First-principles data

the gas-phase reaction BiH2(OSiMe3) → BiH2 + OSiMe3 / CCSD(T)//PBE0-D3(BJ) (remark: not checked against measurements) / bond dissociation enthalpy at 298 K 302.0 kJ/mol
the gas-phase reaction ZrCp2Br2 → ZrCp2Br + Br / ωB97M-V//PBE0-D3(BJ) (remark: not checked against measurements) / bond dissociation enthalpy at 298 K 349.2 kJ/mol / reaction Gibbs free energy at 298 K and 1 bar 306 kJ/mol / reaction Gibbs free energy at 500 K and 1 bar 276 kJ/mol / reaction Gibbs free energy at 700 K and 1 bar 247 kJ/mol
gas-phase reaction Mg(triaz)2 → Mg(triaz) + triaz, triaz: 1,3-diisopropyltriazenido / ωB97M(2)//PBE0-D3(BJ) (remark: not checked against measurements) / bond dissociation enthalpy at 298 K 423.2 kJ/mol
gas-phase reaction B(OH) → B + OH / CCSD(T)//PBE0-D3(BJ) (remark: not checked against measurements) / bond dissociation enthalpy at 298 K 644.1 kJ/mol
gas-phase reaction SiF4(thf) → SiF4 + THF, thf: tetrahydrofuran / PBE0-D3(BJ) (remark: not checked against measurements) / bond dissociation enthalpy at 298 K 18.7 kJ/mol / entropy of reaction, ΔS_rxn (T = 298 K, P = 1 bar) 146 J/(mol K)
gas-phase reaction SiMe4 → SiMe3 + Me / ωB97M(2)//PBE0-D3(BJ) / bond dissociation enthalpy at 298 K 393.4 kJ/mol
gas-phase reaction AgBr → Ag + Br / ωB97M-V//PBE0-D3(BJ) / bond dissociation enthalpy at 298 K 279.6 kJ/mol / reaction Gibbs free energy at 298 K and 1 bar 253 kJ/mol / reaction Gibbs free energy at 500 K and 1 bar 234 kJ/mol / reaction Gibbs free energy at 700 K and 1 bar 215 kJ/mol
gas-phase reaction AlCl2(NHtBu) → AlCl2 + NHtBu / PBE0-D3(BJ) (remark: not checked against measurements) / bond dissociation enthalpy at 298 K 397.4 kJ/mol / entropy of reaction, ΔS_rxn (T = 298 K, P = 1 bar) 190 J/(mol K)
gas-phase reaction TaOF3 → TaOF2 + F / PBE0-D3(BJ) / bond dissociation enthalpy at 298 K 615.8 kJ/mol / entropy of reaction, ΔS_rxn (T = 298 K, P = 1 bar) 157 J/(mol K)
gas-phase reaction Fe(CO)4(PF3) → Fe(CO)3(PF3) + CO / r²SCAN-D4//PBE0-D3(BJ) (remark: this method missed its lab check) / bond dissociation enthalpy at 298 K 185.9 kJ/mol
the gas-phase reaction Sr(acnac)2 → Sr(acnac) + acnac, acnac: 4-methylamino-3-penten-2-onato / ωB97M-V//PBE0-D3(BJ) (remark: not checked against measurements) / bond dissociation enthalpy at 298 K 444.0 kJ/mol / reaction Gibbs free energy at 298 K and 1 bar 385 kJ/mol / reaction Gibbs free energy at 500 K and 1 bar 343 kJ/mol / reaction Gibbs free energy at 700 K and 1 bar 301 kJ/mol
the gas-phase reaction TaMeF4 → TaF4 + Me / CCSD(T)//PBE0-D3(BJ) / bond dissociation enthalpy at 298 K 290.1 kJ/mol